Simulation summary

When a Ga vacancy near the interface of amorphous Al2O3 on β-Ga2O3(-201) (at a depth of 2.3 Å inside the β-Ga<sub>2</sub>O<sub>3</sub>, measured from interface 1) is calculated with TASK (remark: one site in one model; one charge is only metastable; includes a wider rearrangement of the stack; the same calculation in HSE06 missed its lab check), the thermodynamic transition level ε(0/-1) relative to the β-Ga<sub>2</sub>O<sub>3</sub> VBM is -0.71 eV.

When a free-standing (101) slab of tetragonal (P42/nmc) ZrO<sub>2</sub> with 6 cation layers (3.6 × 3.6 × 5.2 Å cell setting, bare surfaces, 1 Zr replaced by Zn in the topmost cation layer and 1 O removed from the slab per 45 Å² cell) is calculated with r2SCAN+rVV10 (remark: not checked against measurements; the doped film is only metastable), the dissolution energy of wurtzite ZnO in the host, releasing monoclinic ZrO<sub>2</sub> is 0.440 eV per Zn and the E<sub>vac</sub> offset change vs. undoped film (dopant-side face − far face) is 0.00 eV.

When intergranular diffusion of Mg along the Σ5 (001) twist grain boundary of fcc Cu is calculated with DFT (PBEsol) (remark: the same calculation in r2SCAN missed its lab check), the energy change on segregation from the lowest-energy site in bulk Cu (negative if energetically favourable) is -0.49 eV.

We ran r2SCAN+rVV10 on initially bare NbN(100), after replacing 2.6 N per nm² by 3 F each (surface area of 0.78 nm² per cell) and found that its pre-modification mean Bader charge of surface Nb that becomes bonded to 1 added F is 1.81 e, its mean net atomic charge (Bader) after modification, surface Nb with 1 added F neighbors is 2.04 e, its average initial length of the Nb–N back bonds left unbroken by the modification, for surface Nb atoms that bond to 1 added F is 2.186 Å and its average length of the unbroken Nb–N back bonds after surface modification, for surface Nb atoms with 1 added F attached is 2.203 Å.

We ran HSE06 hybrid DFT on the Ca<sub>Hf</sub>–W<sub>Hf</sub> complex in monoclinic HfO<sub>2</sub> (charge +1, spin 1/2, about C1 symmetry, nucleus: Ca with 7 O at 2.22 to 2.43 Å, part of the defect, 2.27 Å from the atom with the most spin) (remark: this charge is never the stable one) and found that its ⁴³Ca quadrupolar coupling constant C<sub>Q</sub> is -1.73 MHz, its η is 0.68, its net unpaired spin inside the atomic Voronoi polyhedron is 0.000 electrons and its d-orbital spin population in the atom's PAW sphere is -0.001 electrons.

We ran PBE0-D3(BJ)//ωB97X-D3(BJ) on the protolytic elimination of HCl from Sn(OH)Cl<sub>3</sub> + H<sub>2</sub>O to form Sn(OH)<sub>2</sub>Cl<sub>2</sub> in the gas phase (remark: the same calculation in ωB97M-V missed its lab check on activation energies; the saddle lies below the separated products) and found that its enthalpy barrier at 298 K with respect to the free reactants on the singlet potential energy surface is 41.7 kJ mol⁻¹.

When the As<sub>Si</sub>–Sc<sub>Si</sub> complex in 4H-SiC (space group P6<sub>3</sub>mc) (4H phase, S = 1/2 center at the Si h site and Si k site, net charge +1 e, local symmetry close to Cs) is calculated with HSE06 hybrid DFT, the integrated spin density summed over all As sites is 0.00 electrons, the integrated spin density summed over all C sites is 0.87 electrons, the integrated spin density summed over all Sc sites is 0.10 electrons and the integrated spin density summed over all Si sites is 0.03 electrons.

When *CH<sub>2</sub>C(O)CHC(O)O + *O → *CHC(O)CHC(O)O + *OH on Pt(111) is calculated with harmonic transition-state theory on rev-vdW-DF2 (remark: this method missed its lab check on barriers), the log10 of the forward rate constant in s⁻¹ at 200 °C, per site at unit coverages is -2.1, the log10 of the forward rate constant in s⁻¹ at 300 °C, per site at unit coverages is 0.6, the log10 of the forward rate constant in s⁻¹ at 400 °C, per site at unit coverages is 2.4 and the log10 of the reverse rate constant in s⁻¹ at 300 °C, per site at unit coverages is 3.1.

When water-induced Al–N bond scission in aqueous AlF<sub>2</sub>(H<sub>2</sub>O)-NHAl(OH)<sub>2</sub>(H<sub>2</sub>O) (a molecular model of AlN) (extra explicit H2O: 3, medium: pure water, reaction: hydrolysis) is calculated with LC-ωPBE-D3(BJ)/SMD//B3LYP-D4 (remark: this method missed its lab check; includes the metal's uptake of water; the metal may hold too few waters; forms with a further bridge, which can be much lower, were left out), the relative Gibbs energy of the pre-reactive complex (25 °C, separated reactants as zero) is -18.8 kJ mol⁻¹, the relative Gibbs free energy of the Al–N cleavage TS at 25 °C (separated reactants = 0) is 43.3 kJ mol⁻¹ and the relative Gibbs energy of the post-reaction complex (25 °C, separated reactants as zero) is -53.7 kJ mol⁻¹.

When B bound to the Al vacancy in Ni<sub>2</sub>Al<sub>3</sub> (space group P-3m1) (minimum-energy Al position, B coordination: 6 Ni + 6 Al) is calculated with r2SCAN+rVV10 on rescaled r2SCAN geometries (remark: not checked against measurements; the lowest interstitial has a host atom off its site, which may take a high barrier to reach; in the undisturbed crystal it would dissolve less, bind to vacancies more strongly and perhaps move faster), the ZPE-uncorrected E<sub>bind</sub>(B_i–vacancy) with attraction taken as positive is 2.86 eV and the vacancy trap binding energy for the boron interstitial (attraction positive, r2SCAN ZPVE included) is 2.87 eV.

When InP (F-43m) with a substitutional scandium concentration of 1.2×10²¹ cm⁻³ (6.25% of the indium sublattice) (periodically repeated neutral impurity, at the pure host's r2SCAN+rVV10 lattice constants, SOC not included) is calculated with HSE06 on r2SCAN geometries (remark: this method missed its lab check), the calculated doping-induced change in the separation of the host-like conduction and valence band edges is 0.290 eV.

When the gas-phase ligand exchange GeH(CH2CH3)3 + Zn(C2H5)2 → Ge(CH2CH3)4 + ZnH(C2H5) is calculated with ωB97M-V//ωB97X-D3(BJ) (remark: not checked against measurements), the heat of reaction ΔH at 298 K is -19.5 kJ mol⁻¹, the Gibbs free energy of reaction at 100 °C and 1 bar is -12.6 kJ mol⁻¹, the Gibbs free energy of reaction at 200 °C and 1 bar is -11.1 kJ mol⁻¹, the Gibbs free energy of reaction at 300 °C and 1 bar is -9.7 kJ mol⁻¹ and the Gibbs free energy of reaction at 400 °C and 1 bar is -8.4 kJ mol⁻¹.

We ran PBEsol (partly with r2SCAN force constants) + T-matrix and Boltzmann transport on interstitial Ru in wurtzite AlN (space group P63mc) (charge +2, no free-carrier scattering, 1e20 defects/cm³) (remark: the same calculation in r2SCAN missed its lab check on dopants that give free carriers; the defect's scattering is probably a little low) and found that its average defect scattering rate of 2 THz phonons from the force-constant difference alone is 0.42 ns⁻¹, its average defect scattering rate of 3 THz phonons from the force-constant difference alone is 2.1 ns⁻¹, its average defect scattering rate of 4 THz phonons from the force-constant difference alone is 7.1 ns⁻¹, its average defect scattering rate of 6 THz phonons from the force-constant difference alone is 160 ns⁻¹, its average defect scattering rate of 8 THz phonons from the force-constant difference alone is 150 ns⁻¹ and its average defect scattering rate of 12 THz phonons from the force-constant difference alone is 180 ns⁻¹.

When the transition state of the gas-phase silylation Rh(hfac)(CO)2 + SiHCl3 → Rh(SiCl3)(CO)2 + Hhfac (singlet path, step 2 of 2; Hhfac: hexafluoroacetylacetone (enol), hfac: hexafluoroacetylacetonate) is calculated with ωB97X-D3(BJ), the imaginary frequency magnitude is 85 cm⁻¹, the rhodium–hydrogen interatomic distance for the additional bond joining the reactants is 1.50 Å, the Mayer bond index of the additional Rh–H bond joining the two reactants is 0.83 and the Hirshfeld fragment charge (first reactant) is 0.07 e.

When polar orthorhombic (Pca21) HfO<sub>2</sub> with La on 6.25% of the cation sites and compensating vacancies on 1.56% of the O sites ((001) epitaxial film, +2% biaxial strain, alloy modeled by one Hf<sub>30</sub>La<sub>2</sub>O<sub>63</sub> SQS, polarization reversal of 32 formula units along the lowest path found without constraints) is calculated with DFT-LDA (remark: not checked against measurements), the energy barrier to polarisation reversal, ΔE<sub>b</sub> is 32.9 meV per formula unit.

When diffusion of interstitial Br in TiAl<sub>3</sub> (space group I4/mmm) (Br replacing Al at rest, the Al atom expelled, fastest in-plane direction of (001), 1 bar HBr + 1 bar H<sub>2</sub>, ideal dilute solution, no compound phase) is calculated with RPBE + harmonic transition-state theory on rescaled r2SCAN geometries and vibrations (remark: not checked against measurements; one saddle of the network is mostly a move of host atoms, with an assumed prefactor), the log10 permeability in atoms/(m·s) at 100 °C is -67.0, the log10 permeability in atoms/(m·s) at 400 °C is -29.7 and the log10 permeability in atoms/(m·s) at 800 °C is -12.3.

When the ligand-exchange pathway from VOCl<sub>3</sub> + SiH<sub>2</sub>Cl<sub>2</sub> to VH(O)Cl<sub>2</sub> + SiHCl<sub>3</sub> in the gas phase is calculated with transition-state theory with Eckart tunneling on ωB97M-V//ωB97X-D3(BJ) (remark: not checked against measurements), the log₁₀[k<sub>∞</sub>(100 °C)/(cm³ molec⁻¹ s⁻¹)] is -29.2, the log₁₀[k<sub>∞</sub>(200 °C)/(cm³ molec⁻¹ s⁻¹)] is -26.3, the log₁₀[k<sub>∞</sub>(300 °C)/(cm³ molec⁻¹ s⁻¹)] is -24.3 and the log₁₀[k<sub>∞</sub>(400 °C)/(cm³ molec⁻¹ s⁻¹)] is -22.9.

We ran harmonic transition-state theory on rev-vdW-DF2 on adsorbed SiH<sub>3</sub>CH<sub>3</sub> splitting into adsorbed CH<sub>3</sub> and adsorbed SiH<sub>3</sub> on the Si-terminated (111) facet of NiSi<sub>2</sub>, precovered with 1.7 PF<sub>3</sub> nm⁻² (in-plane cell area 1.15 nm²) (remark: this method missed its lab check on clean surfaces' barriers) and found that its log10 k<sub>fwd</sub> (s⁻¹) at 200 °C is -5.2, its log10 k<sub>fwd</sub> (s⁻¹) at 300 °C is -2.3, its log10 k<sub>fwd</sub> (s⁻¹) at 400 °C is -0.3 and its log10 of the reactive sticking probability at 300 °C, assuming no blocking by the layer is -14.3.

When a Si atom (bonded to 3 C at 1.84 to 1.85 Å and 1 F at 1.84 Å; bonded to the added F; 0.9 Å into the 4H-SiC from the interface at the Si face (0001) of 4H-SiC) at an O vacancy with added F (charge +1; 0.9 Å into the amorphous SiO2 from the interface at the Si face (0001) of 4H-SiC) in a stack of SiO<sub>2</sub>/4H-SiC (polar faces) is calculated with PBEsol ΔSCF on HSE06 geometries (remark: atoms' shifts narrowly missed their lab check; one small model of the interface; the frozen core made Si's shifts 12% too large in test molecules), the Si 2p binding energy shift with respect to the average in the interior of defect-free 4H-SiC is 1.75 eV, the initial-state component of the Si 2p binding-energy shift, referenced to the average peak position inside pristine 4H-SiC is 1.60 eV and the screening term in ΔE<sub>B</sub>(Si 2p), with the mean line inside the defect-free 4H-SiC taken as zero is 0.15 eV.

We ran HSE06 on r2SCAN geometries on an O atom (neighbours In at 2.16 Å (which has 5 O), In at 2.16 Å (6 O), In at 2.22 Å (5 O), In at 2.41 Å (6 O); 2.7 Å from the defect) at interstitial H (charge -1; as H on metal; nearest metals In at 1.9 Å, In at 1.9 Å, In at 2.5 Å, In at 3.1 Å and In at 3.4 Å) in amorphous oxide of In and Zn in the atomic ratio 2:1 (remark: such values missed their lab check; a learned potential made the glass; the structure isn't a minimum in HSE06; usually not the lowest form at this charge; includes a lasting rearrangement of the glass) and found that its NQCC C_Q for ¹⁷O is 3.35 MHz and its quadrupole asymmetry parameter η is 0.54.

We ran r2SCAN meta-GGA on CuBe (space group Pm-3m) (under (110)[1-11] shear, all other stress components relaxed) (remark: the structure may change to another form before the highest stress) and found that its minimum eigenvalue of the acoustic tensor at 24.5% shear strain is 11.7 GPa.

We ran r2SCAN+rVV10 on the band of the bend of OH bonded to two Ir (mixed with the bend of CH bonded to two C and Ru; the higher in wavenumber of 2 such; one mode per cell) at the reacting site after the step RuCp2 → C10H9Ru* + H* (RuCp2 dissociates at a C-H bond of a ring) on Ir(111), with a quarter layer of O in fcc hollows (2×2) (1.0 nm² cell) (remark: the product may have lower forms) and found that its relative contribution of the named vibration to the band is 48 %.

We ran r2SCAN molecular dynamics on the recoil ejection of SiH3 from the surface of H-terminated Si(110) with an additional 9.6 H per nm² (SiH<sub>3</sub> group with 1 Si–Si back-bond and its Si at 2.44 Å below the outermost atom, launched as a whole with 8.292 eV along the outward normal, 1.25 nm² surface cell, T = 0 K, single trajectory) and found that its maximum slab-atom displacement d<sub>max</sub> as the SiH<sub>3</sub> clears the surface is 5.09 Å.

When a free-standing Hf<sub>0.5</sub>Zr<sub>0.5</sub>O<sub>2</sub> slab (parent phase: polar orthorhombic Pca21, orientation: (100), cation layers: 6) (polarization along c, layer-ordered Hf/Zr, 1×2 surface cell, clean faces, 2 Gd on Hf sites and 1 O vacancy per 51 Å², dopants in the surface cation layer on the side whose vacuum level was lower in the undoped film) is calculated with r2SCAN+rVV10 (remark: not checked against measurements; the doped film is only metastable), the dopant-induced mean bond-vector change of cation layer 1 (layers counted from the face with the higher vacuum level prior to doping) is 0.01 Å, the dopant-induced mean bond-vector change of cation layer 2 (layers counted from the face with the higher vacuum level prior to doping) is 0.02 Å, the dopant-induced mean bond-vector change of cation layer 3 (layers counted from the face with the higher vacuum level prior to doping) is 0.04 Å, the dopant-induced mean bond-vector change of cation layer 4 (layers counted from the face with the higher vacuum level prior to doping) is 0.14 Å, the dopant-induced mean bond-vector change of cation layer 5 (layers counted from the face with the higher vacuum level prior to doping) is 0.41 Å and the dopant-induced mean bond-vector change of cation layer 6 (layers counted from the face with the higher vacuum level prior to doping) is 0.80 Å.